{"formula": "TlNbB2O6", "sg": "Pna21", "xc": "r2SCAN", "formation energy [eV per atom]": -2.5}
{"formula": "ytterbium(II) fluoride (YbF2)", "sg": "Fm-3m", "xc": "r2SCAN", "remark": "without scattering by electrons", "lattice thermal conductivity along a at 300 K by the Boltzmann equation in r2SCAN [W/(m K)]": 4.58, "lattice thermal conductivity along b at 300 K by the Boltzmann equation in r2SCAN [W/(m K)]": 4.58, "lattice thermal conductivity along c at 300 K by the Boltzmann equation in r2SCAN [W/(m K)]": 4.58, "mean lattice thermal conductivity with one isotope of each element at 300 K by the Boltzmann equation in r2SCAN [W/(m K)]": 4.59, "lattice thermal conductivity in its best direction at 300 K by the Boltzmann equation in r2SCAN [W/(m K)]": 4.58}
{"formula": "dibarium nitride (Ba2N)", "sg": "R-3m", "xc": "phonons alone in PBEsol, at 300 K", "mean free path of electrons at 300 K [nm]": 3.2}
{"formula": "Ba2OTe", "sg": "P4/nmm", "xc": "PBEsol, with HSE06's band energies", "hole mobility from full matrix elements, along the best axis [cm²/(V s)]": 15, "size of the Seebeck coefficient with 10¹⁸ holes per cm³, by that model [μV/K]": 540, "holes' density-of-states mass on HSE06's bands [mₑ]": 1.58, "electron mobility in the basal plane, where the crystal is tetragonal, trigonal or hexagonal [cm²/(V s)]": 54, "weighted electron mobility, the mobility times the density-of-states mass to the power 3/2 [cm²/(V s)]": 13, "weighted hole mobility, the mobility times the density-of-states mass to the power 3/2 [cm²/(V s)]": 25}